Q: What does r²SCAN, of the electrons alone, at long wavelengths give for delafossite AgLuO<sub>2</sub> (R-3m)?
A: The refractive index is 2.199 and the birefringence is 0.062.